PBE predicts that In2Ga3AlAs5P (P1) has a CBM effective mass of 0.02 m₀.
r2SCAN+D3(BJ)-ATM predicts that a two-dimensional crystal of GaTeCl (Pnnm) (1L) has a CBM effective mass of 0.31 m₀.
PBEsol predicts that K4Na4SiGe3As8 (C2) (remark: doubtful) has a CBM effective mass of 0.14 m₀.
PBEsol predicts that MgSn3O4 (P21/m) has a CBM effective mass of 0.35 m₀.
r2SCAN+D3(BJ) predicts that a two-dimensional crystal of In2TeSe (Cm) (2-layer stack) has a CBM effective mass of 0.16 m₀.
PBE+D3(BJ) gives a two-dimensional crystal of β-gallium monosulfide (P6_3/mmc) (4-layer stack) a CBM effective mass of 0.49 m₀.
PBEsol gives KTlTiF6 (potassium thallium titanium fluoride) (P3m1) (remark: doubtful) a CBM effective mass of 7.69 m₀.
r2SCAN+D3(BJ) predicts that Sn2PtS4Se2 (C2/m) has a CBM effective mass of 0.36 m₀.
LDA predicts that GeBiSbTe4 (R3m) (remark: doubtful: the gap is so narrow that the bands may be inverted) has a CBM effective mass of 0.05 m₀.
LDA+U gives Sn2ZrTiO6 (tin zirconium titanium oxide) (P4mm) (remark: doubtful: it relaxed to a cell whose proportions differ from the given one's by over 8%) a CBM effective mass of 0.30 m₀.
r2SCAN gives ε-molybdic anhydride a CBM effective mass of 1.07 m₀.
PBEsol predicts that Al4AsP3O16 (I-4) has a CBM effective mass of 0.80 m₀.
mBJ predicts that CsKPdF6 (F-43m) (remark: doubtful) has a CBM effective mass of 6.15 m₀.
r2SCAN gives Si3SnC2 (P321) a CBM effective mass of 0.39 m₀.
PBEsol predicts that a two-dimensional crystal of rhombohedral boron nitride (2-layer stack) (remark: doubtful) has a CBM effective mass of 0.50 m₀.
r2SCAN+D3(BJ) gives CdCl2 (R-3m) a CBM effective mass of 0.38 m₀.